DFT results

1. Ba2NiPdIn4 (Amm2): DFT-r2SCAN reflectivity (450 nm) 47 %, reflectivity (550 nm) 47 %, reflectivity (633 nm) 49 %, reflectivity (650 nm) 50 %
2. Ba3Bi2RuO9 (P-1): DFT-r2SCAN zz component of the Ru electric-field-gradient tensor in its principal axis system 1.80 ×10²¹ V/m², (Vxx − Vyy)/Vzz at the Ru site 0.16, abs(CQ) for Ru 20.0 MHz, highest nuclear quadrupole resonance frequency of ruthenium 5.97 MHz
3. K2Sn(AsO4)2 (P-3): DFT-HSE06 calculated electronic band gap 5.03 eV
4. CsLu(BH4)4 (I4_1/a): DFT-r2SCAN density of states effective mass for electrons 4.3 m₀, 300 K effective density of conduction-band states NC 2.2e+20 cm⁻³, energy of the next conduction band above the lowest one 0.00 eV, hole effective mass 9.6 m₀, effective hole mass for density of states calculations 12 m₀, effective DOS Nv (T = 300 K) 1e+21 cm⁻³